Calculated properties

r2SCAN on r2SCAN+rVV10 geometries run on bare Co(0001) surface, surface Co atom (bonded to 9 Co, and to I of the adsorbate; level with the adsorbate-free surface's top heavy atom; one of 3 alike) beside reacted HI (split into I (on Co) and H (on Co)), areal coverage of 1.19 per square nanometer (remark: other products may be lower) finished: ground-state Bader charge of Co = 0.04 e, Bader atomic charge q(Co) in the core-hole final state, hole charge counted = -0.07 e, Co atomic spin moment (ground state) = 1.80 μB, on-site spin magnetic moment μs of Co (XPS final state, with core hole) = 0.50 μB